Computed values

compound & symmetry & case & theory & remark & result \\
\hline
AlN (aluminum nitride) & - & aluminum-site titanium paired with aluminum-site zirconium, charge +1, spin 1/2, about Cs symmetry, nucleus: N with 2 Al at 1.87 Å, 1 Zr at 2.03 Å and 1 Ti at 2.07 Å, 2.07 Å from the atom with the most spin & HSE06 & - & ¹⁴N isotropic hyperfine coupling constant -3.56 MHz; ¹⁴N dipolar HFCC A$_{dip}$ (A∥ = A$_{iso}$ + 2A_dip) 1.69 MHz; C$_{Q}$(¹⁴N) -1.06 MHz; quadrupolar asymmetry parameter η$_{Q}$ 0.25; Voronoi spin population of the atom 0.036 electrons; s-orbital spin population in the atom's PAW sphere -0.001 electrons \\
MFM capacitor at 0 V (ferroelectric: tetragonal P4mm KNbO$_{3}$ (001), both electrodes: V (001)) & - & 17 cation planes thick, ending in KO, bcc V strained to fit the film, started as one domain, polarity named as it started & r²SCAN+rVV10 & the same calculation in HSE06 missed its lab check; the electrode is strained by up to 5.8%; the film split into two opposed domains, so its polarization and field are only means; sensitive to the k-mesh; carriers spilled into the film in r2SCAN+rVV10, so barriers and fields reflect a pinned band edge, not the interface; rough, as the potential in the film isn't linear & φ$_{Bn}$ at the interface where P points from the electrode into the film -0.45 eV; φ$_{Bn}$ at the interface where P points from the film into the electrode -0.46 eV; hole injection barrier at the electrode from which the polarization points away 2.40 eV; hole barrier height for polarization directed toward the interface 2.40 eV \\
alpha-quartz silica & #154 & oxygen-site sulfur paired with silicon-site zirconium, net spin 1 μB at charge +1 and 0 μB at charge 0 & HSE06 + one-dimensional multiphonon theory & it has rearranged away from the named sites; one vibration describes it poorly; depends on where the coupling is taken; such values missed their lab check badly, and real capture can be far faster & direct multiphonon hole capture cross-section at 300 K, charge state 0 4.9e-17 cm²; direct multiphonon hole capture cross-section at 150 K, charge state 0 5.1e-17 cm²; direct multiphonon hole capture cross-section at 450 K, charge state 0 5.6e-17 cm²; direct multiphonon hole capture coefficient at 300 K for the defect in charge state 0 2.8e-10 cm³/s; activation energy of the hole capture cross section near 300 K for charge state 0 0.00 eV \\
β-Si$_{3}$N$_{4}$(0001) with 6.0 NH$_{2}$ and 6.0 NH groups per nm², Cl-substituted at 4.0 NH$_{2}$ sites per nm² & - & one impact of a neutral 25 eV Ar atom, incident along the normal, on a line that passes 1.45 Å from Cl 0.3 Å above the top and 1.65 Å from H 0.8 Å below the top, slab at 0 K, at the moment of the greatest force on the projectile & r²SCAN molecular dynamics & one trajectory, not a mean & F$_{net}$ on the projectile 17.2 eV/Å; internuclear distance between the projectile and the closest H atom 1.84 Å; projectile depth below the topmost host atom (negative if above) -0.10 Å; kinetic energy (KE) of the impinging particle 7.23 eV \\
amorphous In-Ga-Zn oxide (In:Ga:Zn = 2:3:1) & - & O atom (bonded to 2 In and 1 Ga; 2.97 Å from the defect) at an O vacancy holding one H (charge -1; as H on metal; the missing O was bonded to 2 In and 2 Ga; nearest metals Ga at 1.8 Å, In at 2.4 Å, Ga at 2.5 Å, In at 3.1 Å and In at 3.3 Å) & HSE06 on r²SCAN geometries & such values missed their lab check; a learned potential made the glass; it may ionize in a larger cell; metals trap two of the electrons, and in HSE06 such forms are almost never as stable as charge +1 & C_Q(¹⁷O) 4.24 MHz \\
an N vacancy with added 2 H near the interface of Si3N4 on the polar faces of Al0.25Ga0.75N & - & 1.4 Å into the Al0.25Ga0.75N from interface 1, the metal face, (0001), of Al0.25Ga0.75N against Si3N4 & TASK & one site in one model; its depth differs with its charge; the same calculation in HSE06 missed its lab check & energy of the +1/-1 transition level relative to the valence-band edge of Al$_{0.25}$Ga$_{0.75}$N 3.07 eV \\
surface decomposition of Al(C$_{2}$H$_{5}$)* to Al* + C$_{2}$H$_{5}$* on the mixed Al/Ru termination of RuAl(110) & - & - & harmonic transition-state theory on r²SCAN+rVV10//rev-vdW-DF2 & the same calculation in rev-vdW-DF2 missed its lab check on barriers; the slab's lower magnetic state isn't used & log10 of the forward rate constant in s⁻¹ at 200 °C 2.7; log10 of the forward rate constant in s⁻¹ at 300 °C 4.3; log10 of the forward rate constant in s⁻¹ at 400 °C 5.5; log10(k$_{rev}$/s⁻¹) at 300 °C, per site at unit coverages 5.8 \\
ZnInGaO$_{4}$ (indium gallium zinc oxide) & #160 & indium-site gold, ordered model, neutral & PBEsol & its small supercell probably lowers the symmetry & on-site IFC of Au (softest axis) 13.0 eV/Å²; on-site IFC of Au (intermediate axis) 31.5 eV/Å²; on-site spring constant k$_{max}$ of gold in the direction of greatest stiffness 34.3 eV/Å² \\
lone Ti adatom on the H-terminated diamond(111) surface, one H per top-layer C atom & - & - & transition-state theory on rev-vdW-DF2 & the same calculation in r2SCAN+rVV10 missed its lab check on barriers; a barrier under about 0.01 eV isn't resolved; the prefactor is assumed, and may be tenfold off; only a scale, as the barrier is under 3 kT & single-path hopping rate in the most favorable direction at 25 °C 5.1e+12 s⁻¹; single-path hopping rate in the most favorable direction at 100 °C 6.7e+12 s⁻¹; single-path hopping rate in the most favorable direction at 250 °C 9.8e+12 s⁻¹; single-path hopping rate in the most favorable direction at 400 °C 1.3e+13 s⁻¹ \\
zinc-blende ZnSe & F-43m & vacancy on Se's site, charge +2 & HSE06 (partly with r²SCAN force constants) + T-matrix & not checked against measurements; the defect's scattering is probably a little low; a charged defect's resonance can depend on the cell's size; a lower structure may have been missed; this charge state may not be the stable one & lowest resonance frequency of phonon scattering from scattering phase shifts, sharp and broad resonances alike 3.0 THz \\
pristine Ru(0001) slab & - & band of the skeletal bend at N bonded to two C and two Ru (mixed with the antisymmetric Ru-N stretch of N bonded to two C and two Ru; skeletal bend at Ru bonded to N and 9 Ru; the lower in wavenumber of 2 such; one mode per cell) at the reacting site before the step SiMe3* → SiMe2* + Me* (earlier: SiMe3(NMe2) dissociates at its bond to NMe2), 1.0 nm² cell & rev-vdW-DF2 & not checked against measurements & absolute IR intensity A per cell (E-field perpendicular to the surface) 0.0 km/mol \\
Si2CN4 & Aea2 & Ta on C's site & HSE06 & spin-orbit coupling matters here, and is left out; less sure for a partly filled d or f shell; the host's gap may be too narrow; this method missed its lab check & E(+/2+) - E$_{VBM}$ 0.58 eV; E$_{CBM}$ - E(+/2+) 5.20 eV; E(-/+) - E$_{VBM}$ 3.22 eV; E$_{CBM}$ - E(-/+) 2.56 eV \\
amorphous oxide of Ga and Zn in the atomic ratio 1:2 & - & O atom (bonded to 2 Ga and 1 Zn; 3.43 Å from the defect) at an O vacancy holding two H (charge +2; as one H on metal and a hydroxyl; the missing O was bonded to 4 Zn; nearest metals Zn at 1.8 Å, Zn at 1.9 Å, Zn at 2.1 Å, Zn at 2.4 Å and Zn at 3.4 Å) & r2SCAN & not checked against measurements; a learned potential made the glass; without the cell's charged background, about 0.2 eV higher per unit of positive charge; with the core hole its sign may differ & initial-state O 1s binding energy relative to the average for oxygen in the defect-free film -0.06 eV; initial-state O 1s core-level binding energy shift relative to the same atom in the defect-free structure -0.10 eV \\
RhCl(CO) adsorbed on Rh(211) precovered with 5.6 CO per nm² & - & 1.07 nm² cell & rev-vdW-DF2 & this method missed its lab check on clean surfaces; an adsorbed state may be short-lived & ΔE$_{f}$ (vs. Rh(s), CH$_{4}$(g), H$_{2}$O(g), HCl(g), H$_{2}$(g)) 0.10 eV; change in adsorbate binding energy from the clean surface (positive = weakened, negative = strengthened) 0.54 eV \\
Zr & P63/mmc & cleavage on the (0001) plane, cut between atomic planes 2.58 Å apart & PBEsol on rescaled r²SCAN geometries & not checked against measurements; may be of another magnetic state & ideal work of separation to form two surfaces relaxed with (1×1) periodicity 3.54 J/m^2; sum of the unrelaxed surface energies of the two cleavage faces (γ$_{1}$ + γ$_{2}$) 3.71 J/m^2; ideal cleavage strength (rigid separation, estimated at the opening where the r2SCAN stress peaks) 18.3 GPa \\
reaction Al(N(CH3)2)(hfac)* → Al(hfac)* + N(CH3)2* on Al/Cu-terminated η2-CuAl(001) (axes b < c < a) & - & hfac: hexafluoroacetylacetonate & rev-vdW-DF2 & this method missed its lab check; the saddle has no imaginary mode on a rigid slab & energy barrier for the surface reaction from the adsorbed initial state 1.15 eV \\